First-principles data

VPSe [Immm] by r²SCAN (remark: doubtful; without LO-TO splitting) => highest zone-center phonon 384 cm⁻¹
cesium hydride [R3m] by PBEsol => lowest optical phonon at the zone centre (negative if imaginary) 36.70 cm⁻¹, mean electronic relative permittivity 3.334, long-wavelength refractive index (mean over directions) 1.826, birefringence (extraordinary less ordinary index) 0.047; vs observed: CsH (Fm-3m): refractive index 1.28 (at 589 nm)
ruthenium palladium oxide RuPdO₂ [R3̄m] by PET-OMAD-S (machine-learned potential) => volume 11.1 Å³ per atom
intermetallic MgAg₃ [P6₃/mmc], at the lattice parameters of PdAg₃ by r²SCAN => resistivity from phonons at 300 K (in the basal plane) 3.280 μΩ cm, resistivity from phonons at 300 K (along c) 2.484 μΩ cm, electron-phonon coupling constant λ 0.169, electrons' mean free path at 300 K 35.31 nm
Sc2InAlN4 [C2/m], -2.4% uniaxial strain along [100] by PBEsol => calculated band gap 1.48 eV
KCs4CuO2Se [P4/mmm] by RS-DDH => calculated band gap 2.96 eV
intermetallic Nb₂GaAl₃ [R3̄m] by HSE06 => density of states within about 0.2 eV of the Fermi level 0.489 states/eV per atom
scandium indium aluminum nitride ScInAl₂N₄ [P4̄m2] by SCAN => calculated band gap 2.35 eV
M-LiTa₃O₈ by r²SCAN => static dielectric constant 26.7
HfAsBi [P4/nmm] by PET-MAD-S 1.6 (machine-learned potential) => volume 23.9 Å³ per atom
intermetallic AgPtCu₄ [F4̄3m] by EAM (force field) => shear modulus (Hill average) 60.43 GPa, Young's modulus (Hill average) 159.7 GPa, elastic constant C11 212.9 GPa, elastic constant C12 117.5 GPa, elastic constant C44 70.80 GPa, Poisson's ratio (Hill average) 0.322
intermetallic IrCoZnGa [F4̄3m] by AM05 => density of states within about 0.2 eV of the Fermi level 0.436 states/eV per atom, mean Fermi velocity 5.183 10⁵ m/s
BaNiBiO6 [P312] by PBEsol => transverse speed of sound in a polycrystal 1.911 km/s, elastic Debye temperature 259.6 K
Ga₄Al₂P₃As₃ [P4̄m2], +4.5% strain applied along the [100] axis by PET-OMat-S (machine-learned potential) => volume 22.7 Å³ per atom
La3HF2Cl6 [Cm] by SevenNet-l3i5+D3(BJ) (machine-learned potential) => volume 22.8 Å³ per atom
sodium iron oxide Na₂FeO₂ [P3̄m1] by PBEsol (remark: not the ground state) => magnetic moment 0.93 μB per atom
SrAu2ZnSn [I-4m2] by PET-MAD-S 1.6 (machine-learned potential) => formation energy -0.56 eV per atom
sinoite (disilicon dinitride oxide), +1.6% (100) biaxial strain, out-of-plane dimension fixed by evGW0@PBEsol => calculated band gap 6.99 eV
intermetallic LaPd₂Al [R3̄m] by PET-OMAD-S (machine-learned potential) => formation energy -0.83 eV per atom
As₄SOSe₄ [Cm] by rSCAN (remark: doubtful: it includes the strain energy of another functional's geometry) => energy of mixing from As2SSe2 and As2OSe2 in the C2/m structure 21.82 meV/atom
zirconium molybdenum tungsten nitride ZrMoW₂N₂ [Amm2] by r²SCAN => formation energy -0.42 eV per atom
calcium tin telluride CaSnTe₂ [R3̄m] by PET-MAD-S 1.6 (machine-learned potential) => elastic constant C44 36.38 GPa, Poisson's ratio (Hill average) 0.230, longitudinal speed of sound in a polycrystal 3.731 km/s, transverse speed of sound in a polycrystal 2.208 km/s, elastic Debye temperature 227.7 K
indium tin antimonide InSnSb [P6₃mc], uniaxially strained by +2.4% along [0001], zero transverse strain by PBEsol => density of states within about 0.2 eV of the Fermi level 0.442 states/eV per atom, energy relative to the unstrained cell 3.040 meV/atom, uniaxial stress, positive in tension 1.367 GPa
calcium iron copper oxide Ca₃FeCu₂O₆ [C2/m] by LDA => magnetic moment 0.28 μB per atom
LaIrSiN [P4/nmm] by r²SCAN => phonon-limited resistivity at 300 K 36.5 μΩ cm
KAlSeTe [I212121], on the lattice of AgAlSeTe by PBEsol => lowest optical phonon at the zone centre (negative if imaginary) -88.97 cm⁻¹, mean electronic relative permittivity 5.583, long-wavelength refractive index (mean over directions) 2.363
Ga3NAs2 [P3m1], +2.4% biaxial strain in the (10-10) plane by HSEsol => volume 18.9 Å³ per atom
aluminum carbide Al₂C [P3̄m1], at the lattice parameters of Al₂B by HISS => density of states within about 0.2 eV of the Fermi level 0.292 states/eV per atom
intermetallic Mg₂LaZn₄ [I4/mmm] by HSE06 (remark: doubtful: it includes the strain energy of another functional's geometry) => formation energy -0.24 eV per atom
intermetallic HfRu₂In [Fm3̄m] by PBEsol+DMFT => largest lasting moment of a d shell in the paramagnet 0.128 μB, largest instantaneous moment of a d shell 1.456 μB, mass enhancement of the quasiparticles 1.147
MgGeS₂ [R3̄m] by PET-OMat-S (machine-learned potential) (remark: without LO-TO splitting) => highest zone-center phonon 264 cm⁻¹
lead thiosilicate [Ama2] by PBEsol (remark: without LO-TO splitting) => highest zone-center phonon 504 cm⁻¹